## BaGe(AsO₄)₂ (No. 12)
r²SCAN results
density: 4.82 g/cm3
energy above the lowest-energy combination of other phases: -2 meV/atom
cohesive energy per atom: 4.76 eV per atom

## W2BeB (Amm2)
r²SCAN results
density: 14.90 g/cm3
energy above the lowest-energy combination of other phases: -52 meV/atom
cohesive energy per atom: 6.86 eV per atom
DOS at the Fermi level: 0.37 per eV per atom

## BaB2Se6 (C2/m)
r²SCAN results
density: 4.41 g/cm3
energy above the lowest-energy combination of other phases: 108 meV/atom
cohesive energy per atom: 3.88 eV per atom

## LiFe₂P₂ (No. 139)
r²SCAN results
density: 4.76 g/cm3
energy above the lowest-energy combination of other phases: 66 meV/atom
cohesive energy per atom: 4.01 eV per atom
DOS at the Fermi level: 0.34 per eV per atom

## Ag₄SbSe₅ (No. 87)
r²SCAN results
density: 7.24 g/cm3
energy above the lowest-energy combination of other phases: 27 meV/atom
cohesive energy per atom: 2.80 eV per atom
DOS at the Fermi level: 0.49 per eV per atom

## LiBiSn₃Te₅ (No. 160)
r²SCAN+rVV10 results
density: 6.43 g/cm3
energy above the lowest-energy combination of other phases: 8 meV/atom
cohesive energy per atom: 3.09 eV per atom

## AgGaSnSe₄ (No. 82)
r²SCAN+rVV10 results
density: 5.44 g/cm3
energy above the lowest-energy combination of other phases: 11 meV/atom
cohesive energy per atom: 3.40 eV per atom
measured: AgGaSnSe4 (tetragonal): density 5.419 g/cm³ (calculated from X-ray cell)

## Y₆MoO₁₂ (No. 148), spin-restricted
r²SCAN results
density: 5.33 g/cm3
cohesive energy per atom: 6.95 eV per atom

## Ba₂Ti₆O₁₃ (No. 12)
r²SCAN results
density: 4.79 g/cm3
energy above the lowest-energy combination of other phases: -9 meV/atom
cohesive energy per atom: 6.65 eV per atom

## Na₂HgSe₂ (No. 139)
r²SCAN+rVV10 results
density: 4.68 g/cm3
energy above the lowest-energy combination of other phases: 38 meV/atom
cohesive energy per atom: 2.53 eV per atom

## CeScSi (I4/mmm)
r²SCAN+rVV10 results
density: 4.83 g/cm3
energy above the lowest-energy combination of other phases: 22 meV/atom
cohesive energy per atom: 5.10 eV per atom
DOS at the Fermi level: 1.10 per eV per atom

## WBe₈Si₇As₁₂P₄ (No. 1)
r²SCAN results
density: 4.12 g/cm3
energy above the lowest-energy combination of other phases: 87 meV/atom
cohesive energy per atom: 3.96 eV per atom

## Cu2ZnSiSe2S2 (P1)
r²SCAN+rVV10 results
density: 4.78 g/cm3
energy above the lowest-energy combination of other phases: 5 meV/atom
cohesive energy per atom: 3.87 eV per atom

## Ge₆SiO₈ (No. 216)
r²SCAN+rVV10 results
density: 4.16 g/cm3
energy above the lowest-energy combination of other phases: 194 meV/atom
cohesive energy per atom: 5.02 eV per atom

## Sc2RuRh (Fm-3m)
r²SCAN+rVV10 results
density: 7.53 g/cm3
energy above the lowest-energy combination of other phases: -4 meV/atom
cohesive energy per atom: 6.08 eV per atom
DOS at the Fermi level: 0.46 per eV per atom

## Nb₃₆GaSi₂₃ (No. 25)
r²SCAN results
density: 7.06 g/cm3
energy above the lowest-energy combination of other phases: 21 meV/atom
cohesive energy per atom: 6.39 eV per atom
DOS at the Fermi level: 0.63 per eV per atom